Simulation summary

HSE06 on r2SCAN+rVV10 geometries predicts that a substrate-free HfO2 film with a thickness of 6 cation layers, cut parallel to the (001) plane of the polar Pca21 crystal (polar axis [001], substitutions of 2 F for one O, 1 per side per 26 Å², surfaces named by the polarization before relaxation) (remark: not checked against measurements; the film left that phase as it relaxed, and what it became depends on the search; rough, as the bare film leaves this phase) has a ΔE per O → 2 F exchange vs. the bare slab (HF in, H2O out, negative if favorable) of -2.620 eV.
LDA on r2SCAN+rVV10 geometries gives a free-standing (101) film of 8 cation layers cut from polar orthorhombic (Pca21) Hf0.5Zr0.5O2 (polar axis c, Hf and Zr in alternate planes, with 1 HCl taken up on each face per 37 Å² cell) (remark: not checked against measurements; includes the effect of the field from its faces' net charge; the bare film is only metastable; it may have no barrier to the lower form; only metastable) an E_ads per HCl on the clean slab (negative if exothermic) of -2.804 eV.
LDA on r2SCAN+rVV10 geometries gives a freestanding ZrO2 membrane with (100) faces and 6 cation layers, derived from the antipolar orthorhombic Pbca polymorph (orientation given for a 10.1 × 5.3 × 5.1 Å bulk cell, each surface carrying 3 adsorbed H2O per 27 Å²) (remark: the same calculation in r2SCAN+rVV10 missed its lab check; the bare film is only metastable) an E_ads per H2O on the clean slab (negative if exothermic) of -1.641 eV.